{"formula": "InAlN2", "case": "slab cut parallel to the (11-20) plane, ~8 Å thick, indexed on the ordered crystal's axes, outermost In replaced by Y", "xc": "r2SCAN", "EA [eV]": 1.87}
{"formula": "InScO3", "sg": "C2/m", "case": "(001) surface, 13.1 Å film", "xc": "optB88-vdW", "EA [eV]": 4.07}
{"formula": "orthorhombic LiBiSeTe", "sg": "Pmn21, No. 31", "case": "(100) facet, d_slab = 6.7 Å", "xc": "PBEsol", "EA [eV]": 4.26}
{"formula": "α-SnO", "case": "nanosheet, 2 monolayers", "xc": "rev-vdW-DF2", "EA [eV]": 3.55, "observed": "SnO (P4/nmm): electron affinity 3.8 eV (printed film about 4 nm thick, UPS)"}
{"formula": "monoclinic HfO2", "sg": "P21/c, No. 14", "case": "(001) facet, d_slab = 5.2 Å", "xc": "HSE03", "remark": "doubtful: the cells may differ in a second way, such as a distortion that only some of them made, so their differences needn't come from the stated change", "EA [eV]": 2.52, "observed": "HfO2 (phase not stated): electron affinity 2.7 eV"}
{"formula": "TiWO5", "sg": "Pmn21", "case": "(100) surface, 7.6 Å film", "xc": "HSE03", "EA [eV]": 4.56}
{"formula": "AlAs", "case": "slab cut parallel to the (110) plane, roughly 12 Å in thickness, outermost As sites occupied by Sb", "xc": "PBE", "EA [eV]": 4.22}
{"formula": "ilmenite-type LiNbO3", "sg": "R-3, No. 148", "case": "(0001) facet, d_slab = 9.5 Å", "xc": "optB88-vdW", "EA [eV]": 3.09, "observed": "LiNbO3 (R3c): electron affinity 1.5 eV"}
{"formula": "Hf4ZrS10", "sg": "C2/m", "case": "sheet, 1 layer", "xc": "LDA", "EA [eV]": 5.42}
{"formula": "MgO", "case": "slab cut parallel to the (001) plane, roughly 8 Å in thickness, outermost Mg sites occupied by Zn", "xc": "PBEsol", "EA [eV]": 3.68}
{"formula": "SnGeSTe", "sg": "Cm", "case": "(010) surface, 8.4 Å film", "xc": "BLYP", "EA [eV]": 3.63}
{"formula": "rhombohedral Al5P2As3", "sg": "R3m, No. 160", "case": "(11-20) facet, d_slab = 6.0 Å", "xc": "PBE", "EA [eV]": 5.06}
{"formula": "orthorhombic Ga2PAs", "sg": "Pmn21, No. 31", "case": "(100) facet, d_slab = 3.9 Å", "xc": "r2SCAN", "EA [eV]": 3.66}
{"formula": "InGaAlAs3", "case": "slab cut parallel to the (100) plane, approximately 8 Å in thickness, {100}-oriented in the parent tetragonal frame, phosphorus in place of the outermost arsenic", "xc": "LDA", "EA [eV]": 4.19}
{"formula": "orthorhombic PdS2", "sg": "Pbca, No. 61", "case": "nanosheet, 2 monolayers", "xc": "r2SCAN", "EA [eV]": 4.66}
{"formula": "2H-SnS2", "case": "nanosheet, 2 monolayers", "xc": "B3LYP", "EA [eV]": 4.77, "observed": "SnS2 (P-3m1): electron affinity 4.16 eV (single crystal, 300 K, slight surface contamination, possible band bending, XPS and IPES)"}
{"formula": "rhombohedral Li4Cl3Br", "sg": "R-3m, No. 166", "case": "(11-20) facet, d_slab = 9.3 Å", "xc": "r²SCAN+D3(BJ)", "EA [eV]": 1.33}
{"formula": "orthorhombic Sb2Se3", "sg": "Pnma, No. 62", "case": "nanosheet, 2 monolayers", "xc": "PBE0@PBE", "EA [eV]": 3.77, "observed": "Sb2Se3 (Pnma): electron affinity 4.15 eV"}
{"formula": "GeSiO4", "sg": "Cmmm", "case": "(100) surface, 15.3 Å film", "xc": "PBE", "EA [eV]": 5.39}
{"formula": "SnSeO4", "case": "nanosheet", "xc": "PBE0@PBE", "EA [eV]": 3.47}
{"formula": "TiS3", "case": "nanosheet", "xc": "HSE06", "EA [eV]": 4.68}
{"formula": "cubic BaCl2", "sg": "Fm-3m", "case": "(111) surface, 12.8 Å film", "xc": "PBE0@PBE", "EA [eV]": 1.17}
{"formula": "InGa2AlSb4", "sg": "R3m", "case": "(11-20) surface, 4.4 Å film", "xc": "r2SCAN", "EA [eV]": 3.74}
{"formula": "rhombohedral KO3Br", "sg": "R3m, No. 160", "case": "(11-20) facet, d_slab = 17.8 Å", "xc": "PBEsol", "EA [eV]": 2.60}